First-principles data

r²SCAN with independent particles and G0W0's gap, at 315 nm run on InTiO3 [P-31m] finished: double refraction at 315 nm (if that is longer than the direct-gap wavelength) = 0.204, index of refraction at λ = 315 nm (if hν is below the direct bandgap) = 2.41